Computed values

Task: estimate the r2SCAN result for yttrium platinum silicide (YPtSi₃) (space group I4mm, tetragonal).
Answer: average Bader charge of Y 1.78 e, average Bader charge of Pt -2.32 e and average Bader charge of Si 0.18 e

Task: estimate the r²SCAN+rVV10 result for Fr2KAt3 (space group P-3m1).
Answer: average Bader charge of Fr 0.79 e, average Bader charge of K 0.83 e and average Bader charge of At -0.80 e

Task: estimate the r2SCAN result for PdAg6Au2 (space group C2/m).
Answer: average Bader charge of Pd -0.23 e, average Bader charge of Ag 0.12 e and average Bader charge of Au -0.24 e

Q: What does r²SCAN+rVV10 give for BSeF (space group R3m, rhombohedral)?
A: The average Bader charge of B is 1.42 e, the average Bader charge of Se is -0.55 e and the average Bader charge of F is -0.87 e.